At the transition-state theory on ωB97M-V//r2SCAN+rVV10 level, the reaction N-H* + HfCp(NMe2)3 → N-Hf(C5H5)(NMe2)2* + HNMe2 (HfCp(NMe2)3 = (cyclopentadienyl)tris(dimethylamido)hafnium) at a full inhibitor layer of pivalic acid (bound by tBuCOOH + NH2* → C5H9O2* + NH3; 3.4 per nm²) on a-Si3N4 with 4.3 NH2/nm² and 4.3 NH/nm² (1.16 nm² supercell, gas pressure 10 Pa) (remark: not checked against measurements; from a constrained structure, not a true saddle; its edge-sharing tetrahedra may be unusually reactive; one patch of a glass that a learned potential made; the slab has a lower form; with estimated vibrations) shows a log k (base 10, k in s⁻¹) for the surface reaction from the adsorbed state at 250 °C of -85.5.
According to transition-state theory on optB88-vdW//r2SCAN+rVV10, the reaction O-[C3H9Si]* + MoOCl4 → O-MoOCl3* + [C3H9Si]Cl at a full inhibitor layer of (dimethylamino)trimethylsilane (bound by SiMe3(NMe2) + H* → SiC3H9* + C2H7N; 2.7 per nm²), less one molecule per cell, on amorphous Al2O3 surface with an OH density of 7.2 nm⁻² (1.11 nm² supercell, gas pressure 10 Pa) (remark: not checked against measurements; one patch of a glass that a learned potential made; the slab has a lower form; with estimated vibrations) has a log k (base 10, k in s⁻¹) for the surface reaction from the adsorbed state at 400 °C of 5.0.
According to transition-state theory on optB88-vdW//r2SCAN+rVV10, the reaction MoF6 → MoF5* + F* at a full inhibitor layer of trimethoxy(propyl)silane (bound by Si(nPr)(OMe)3 → SiC5H13O2* + CH2O* + ½ H2; 2.0 per nm²), less one molecule per cell, on bare (110) face of tungsten (1.48 nm² supercell, gas pressure 10 Pa) (remark: not checked against measurements; from a constrained structure, not a true saddle; other bonds change too; the reference layer relaxed to a lower form; with estimated vibrations) has a log k (base 10, k in s⁻¹) for the surface reaction from the adsorbed state at 400 °C of 12.5.
At the transition-state theory on HSE06-D3(BJ)//r2SCAN+rVV10 level, the reaction O-[C3H9Si]* + MoO2Cl2 → O-MoOCl2(O[C3H9Si])* at a full inhibitor layer of (dimethylamino)trimethylsilane (bound by SiMe3(NMe2) + H* → SiC3H9* + C2H7N; 0.7 per nm²) on methylated amorphous SiO2 with 2.8 Si-CH3/nm² and 1.4 OH/nm² (model of SiOCH) (1.45 nm² supercell, gas pressure 10 Pa) (remark: not checked against measurements; one patch of a glass that a learned potential made; the slab may have a lower form; with estimated vibrations) shows a log k (base 10, k in s⁻¹) for the surface reaction from the adsorbed state at 400 °C of -1.5.
According to transition-state theory on optB88-vdW//r2SCAN+rVV10, the reaction [CHO2]* + Ru(tmm)(CO)3 → [CHO2]Ru(tmm)(CO)2* + CO (Ru(tmm)(CO)3 = tricarbonyl(trimethylenemethane)ruthenium) at a full inhibitor layer of HCOOH (bound by HCOOH → CHO2* + ½ H2; 7.6 per nm²) on bare (0001) face of ruthenium (1.57 nm² supercell, gas pressure 10 Pa) (remark: not checked against measurements; an unconfirmed saddle; with estimated vibrations) has a log k (base 10, k in s⁻¹) for the surface reaction from the adsorbed state at 250 °C of -8.5.
At the transition-state theory on optB88-vdW//r2SCAN+rVV10 level, the reaction HfCl4 → HfCl3* + Cl* at a full inhibitor layer of 2,2,6,6-tetramethyl-3,5-heptanedione (enol) (bound by Hthd + OH* → C11H19O2* + H2O; 1.7 per nm²), less one molecule per cell, on amorphous HfO2 with 6.7 OH per nm² (1.19 nm² cell, gas at 10 Pa) (remark: not checked against measurements; one patch of a glass that a learned potential made; with estimated vibrations) shows a log k (base 10, k in s⁻¹) for the surface reaction from the adsorbed state at 250 °C of 8.8.
At the transition-state theory on ωB97M-V//r2SCAN+rVV10 level, the reaction [C4H9S]* + Ru(EtCp)2 → EtCp* + [C4H9S]Ru(EtCp)* (Ru(EtCp)2 = bis(ethylcyclopentadienyl)ruthenium) at a full inhibitor layer of butanethiol (bound by BuSH + OH* → C4H9S* + H2O; 3.0 per nm²), less one molecule per cell, on hydroxylated monoclinic ZrO2(-111), with 4.5 bridging OH per nm² (1.33 nm² cell, gas at 10 Pa) (remark: not checked against measurements; from a constrained structure, not a true saddle; with estimated vibrations) shows a log k (base 10, k in s⁻¹) for the surface reaction from the adsorbed state at 250 °C of -9.9.
At the transition-state theory on rev-vdW-DF2//r2SCAN+rVV10 level, the reaction MoOCl4 → MoOCl3* + Cl* at a full inhibitor layer of butylphosphonic acid (bound by BuPO3H2 → PC4H10O3* + ½ H2; 5.6 per nm²), less one molecule per cell, on pristine TiN(100) (1.78 nm² supercell, gas pressure 10 Pa) (remark: not checked against measurements; each molecule is taken to wait as the bound ion; from a constrained structure, not a true saddle; its electronic state is in doubt; the adsorbed precursor is ionized, so this holds only at about one per cell; with estimated vibrations) shows a log k (base 10, k in s⁻¹) for the surface reaction from the adsorbed state at 400 °C of 4.9.